DFT results

PBEsol ΔSCF on r2SCAN+rVV10 geometries predicts that an N atom (in a molecule with no bond to the surface; bonded to 2 C and Zr; one of 4 alike) of intact adsorbed Zr(NMe2)4 on α-cristobalite SiO2(101) surface with 4.9 single silanol groups per nm² (coverage 0.61 per nm²) (remark: not checked against measurements; at best metastable, as a reacted form is lower) has a N 1s XPS chemical shift referenced to nitrogen bonded to 2 C and Zr in gaseous tetrakis(dimethylamido)zirconium(IV) of 0.66 eV.
hybrid DFT (HSE06) gives W substituting for Hf complexed with Sr substituting for Hf (W(Hf)–Sr(Hf)) in monoclinic HfO2 (charge -1, spin 1/2, about C1 symmetry, nucleus: Hf with 7 O at 2.04 to 2.22 Å, 3.39 Å from the atom with the most spin) (remark: hardly checked against measurements for such a metal; the isotropic part lacks core polarization) a ¹⁷⁷Hf principal hyperfine coupling constant (smallest in magnitude) of 20.4 MHz, a ¹⁷⁷Hf A-tensor eigenvalue of intermediate magnitude of 21.0 MHz and a ¹⁷⁷Hf principal hyperfine coupling constant (largest in magnitude) of 22.7 MHz.
r2SCAN+rVV10 gives polar orthorhombic ZrO2 (space group 29) with a cation-site Sn fraction of 6.25% (clamped to the polar phase's (111) plane at -2% biaxial strain, in its own lowest orientation, one quasi-random Zr30Sn2O64 cell) an effective coordination of Sn atoms of 6.7, an average bond length lav of Sn of 2.111 Å, an effective coordination of Zr atoms of 6.8, an average bond length lav of Zr of 2.133 Å, an effective coordination of O atoms of 3.4 and an average bond length lav of O of 2.130 Å.
TASK gives Ga-on-As substitution close to the Al2O3/In0.5Ga0.5As(110) heterointerface (9.1 Å into the In0.5Ga0.5As from interface 2, the lower (110) face of In0.5Ga0.5As against Al2O3, at a site bonded to 2 Ga + 2 In) (remark: one site in one model; the same calculation in HSE06 missed its lab check) an energy of the 0/-1 transition level relative to the valence-band edge of In0.5Ga0.5As of 0.34 eV and an energy of the -1/-2 transition level relative to the valence-band edge of In0.5Ga0.5As of 0.60 eV.